Simulation summary

| crystal | symmetry | case | functional | result | expt. |
|---|---|---|---|---|---|
| Ti4Ir7Co | No. 12 | at 2.5 GPa | PBEsol | lattice constant a 8.556 Å; lattice constant b 5.083 Å; lattice constant c 8.790 Å; density 14.79 g/cm³; mean distance to the nearest neighbour 2.583 Å; shortest distance from Ir to its first shell of neighbours 2.390 Å | - |
| VFeP | F-43m | - | r²SCAN | density 6.135 g/cm³; mean distance to the nearest neighbour 2.296 Å; lattice constant a 5.303 Å; mean distance from the P site to its 4 nearest neighbours 2.296 Å | - |
| YNbO4 | No. 13 | - | GW (G0W0 from PBE) | calculated band gap 5.06 eV | YNbO4 (C2/c): optical gap = 4.1 eV (absorbance spectrum) |
| Li2SnWO6 | P4/m | - | HSE06 | calculated smallest direct gap 3.727 eV | - |
| ordered In0.25Ga0.75P | No. 160 | - | GFN1-xTB (tight binding) | volume 23.1 Å³/atom | - |
| Ba2Ta2O7 | No. 74 | - | r²SCAN | calculated band gap 3.43 eV | - |
| InGa2AsSb2 | No. 119 | -0.5% [100] uniaxial strain | LDA | volume 27.7 Å³/atom | - |
| Cr2C | No. 162 | - | PBE | volume 9.9 Å³/atom | - |